Computed values

Crystal & Space group & Case & Method & Result \\
\hline
hexagonal Ba$_{4}$CaInAl$_{5}$ & P$\bar{6}$m2, No. 187 & - & r²SCAN & density of states within about 0.4 eV of the Fermi level 0.556 states/eV per atom \\
HfTi5V2N4 & Pm & - & GGA-PBEsol & density of states within about 0.4 eV of the Fermi level 0.565 states/eV per atom \\
rhombohedral CoPdSi$_{4}$ & R$\bar{3}$m, No. 166 & $\mathrm{V_{Pd}}^{0}$, 24-atom cell & HSE & density of states within about 0.4 eV of the Fermi level 0.192 states/eV per atom \\
tetragonal Sr$_{2}$Au$_{2}$Bi & P4/mbm, No. 127 & - & GGA-PBEsol & density of states within about 0.4 eV of the Fermi level 0.522 states/eV per atom \\
rhombohedral Nb$_{3}$Mo$_{3}$CuAl & R3, No. 146 & $\mathrm{Pt_{Cu}}$, 1 in 4 & HSE & density of states within about 0.4 eV of the Fermi level 0.738 states/eV per atom \\
orthorhombic Y$_{2}$RhPt$_{5}$ & Pbam, No. 55 & $\mathrm{H_{i}}^{0}$, 32-atom cell & r2SCAN+SOC & density of states within about 0.4 eV of the Fermi level 0.702 states/eV per atom \\
orthorhombic Sc$_{2}$Zn$_{3}$In$_{3}$ & Pmmm, No. 47 & $\mathrm{Nb_{Sc}}$, 25% Nb & MS-PBEl & density of states within about 0.4 eV of the Fermi level 0.357 states/eV per atom \\
Mn2Al3Si2 & Cm & - & r²SCAN & density of states within about 0.4 eV of the Fermi level 0.456 states/eV per atom; spin polarisation near the Fermi level -20.20 %; largest spin moment on one atom 0.181 μB \\
delta-MoN & P6$_{3}$mc, No. 186 & - & r2SCAN+SOC & density of states within about 0.4 eV of the Fermi level 0.363 states/eV per atom \\
tetragonal TaTiSi & P4/mbm, No. 127 & - & BEEF-vdW & density of states within about 0.4 eV of the Fermi level 0.634 states/eV per atom \\
parkerite-type Rh$_{3}$Bi$_{2}$Se$_{2}$ & - & - & HISS & density of states within about 0.4 eV of the Fermi level 0.295 states/eV per atom \\
orthorhombic BaCa$_{2}$Au$_{2}$ & Cmc2$_{1}$, No. 36 & $\mathrm{Sr_{Ba}}$, 1 in 6 & r²SCAN & density of states within about 0.4 eV of the Fermi level 0.661 states/eV per atom \\
tetragonal MnIrPtGa & I$\bar{4}$m2, No. 119 & $\mathrm{Au_{Ir}}$, 1 in 8 & r²SCAN & density of states within about 0.4 eV of the Fermi level 0.264 states/eV per atom; net spin moment of the cell 0.000 μB; largest spin moment on one atom 4.018 μB \\
trigonal Sr$_{2}$NiCu$_{3}$Si$_{2}$ & P3m1, No. 156 & $\mathrm{Si_{Cu}}^{0}$ (site 2 of 3), 32-atom cell & r2SCAN+rVV10 & density of states within about 0.4 eV of the Fermi level 0.384 states/eV per atom \\
Ni3N & P6322 & P substituting for N, 16.7% P & SOGGA & density of states within about 0.4 eV of the Fermi level 0.686 states/eV per atom \\
cubic PdCu$_{4}$Sb & F$\bar{4}$3m, No. 216 & $\mathrm{Co_{Cu}}$, 1 in 16 & r²SCAN & density of states within about 0.4 eV of the Fermi level 0.422 states/eV per atom; spin polarisation near the Fermi level -5.23 %; net spin moment of the cell 1.912 μB; largest spin moment on one atom 1.919 μB \\
Au3Cu4InSn8 & P3m1 & neutral Sn vacancy (site 4 of 8), 48-atom cell & BEEF-vdW & density of states within about 0.4 eV of the Fermi level 0.414 states/eV per atom \\
CaSc2In9 & P4/mmm & neutral H interstitial, 24-atom cell & HSE & density of states within about 0.4 eV of the Fermi level 0.380 states/eV per atom \\
orthorhombic Sc$_{8}$Ru$_{6}$CoRh & Cmmm, No. 65 & - & SOGGA & density of states within about 0.4 eV of the Fermi level 0.856 states/eV per atom \\
Rh2Ga5 & P-1 & neutral Rh-on-Ga antisite (12-fold site), 28-atom cell & HISS & density of states within about 0.4 eV of the Fermi level 0.189 states/eV per atom \\
T2-Ta5B2Si & I4/mcm & - & SCAN+rVV10 & density of states within about 0.4 eV of the Fermi level 0.320 states/eV per atom \\
triclinic Y$_{2}$Ta$_{2}$C$_{3}$ & P$\bar{1}$, No. 2 & - & HSE & density of states within about 0.4 eV of the Fermi level 0.312 states/eV per atom \\
orthorhombic LaTiO$_{3}$ & Pnma, No. 62 & $\mathrm{Pt_{Ti}}$, 1 in 8 & vdW-DF-cx & density of states within about 0.4 eV of the Fermi level 0.453 states/eV per atom \\
Nb2Ru3In & P4/mmm & - & r²SCAN & density of states within about 0.4 eV of the Fermi level 0.871 states/eV per atom \\
monoclinic AuAgCuIn$_{3}$ & C2/m, No. 12 & - & r2SCAN+rVV10 & density of states within about 0.4 eV of the Fermi level 0.319 states/eV per atom \\
tetragonal Zr$_{4}$NbC$_{4}$ & I4/m, No. 87 & $\mathrm{Ti_{Zr}}$, 1 in 16 & HISS & density of states within about 0.4 eV of the Fermi level 0.349 states/eV per atom \\
SrCa2Cu9 & C2/m & - & HISS & density of states within about 0.4 eV of the Fermi level 0.312 states/eV per atom \\
tetragonal CdSnBi$_{2}$ & I$\bar{4}$2d, No. 122 & - & GGA-PBEsol & density of states within about 0.4 eV of the Fermi level 0.195 states/eV per atom \\
1T-ZrTe2 & P-3m1 & Li substituting for Zr, 1 in 9 & GGA-PBEsol & density of states within about 0.4 eV of the Fermi level 0.374 states/eV per atom \\
PdPtGe & P63mc & - & HSE & density of states within about 0.4 eV of the Fermi level 0.256 states/eV per atom \\
Ta4MoCr & P4/mmm & neutral Ta-on-Cr antisite, 24-atom cell & OFR2 & density of states within about 0.4 eV of the Fermi level 1.043 states/eV per atom \\
tetragonal NaPdTl$_{2}$F$_{6}$ & I4/mmm, No. 139 & $\mathrm{Pd_{i}}^{0}$, 30-atom cell & optPBE-vdW & density of states within about 0.4 eV of the Fermi level 0.308 states/eV per atom \\